Simulation summary

pristine Ru(0001), F atom (bonded to 3 Ru of the surface; one of 2 alike) of the adsorbed product of the step WF5* → WF4* + F* (earlier: WF6 dissociates at its bond to F), adsorption density 0.99 nm⁻²; r²SCAN ΔSCF on r²SCAN+rVV10 geometries (remark: its lab check passed, but had no case like this; the product may have lower forms); BE(F 1s) relative to the Fermi edge with single-line experimental calibration 683.12 eV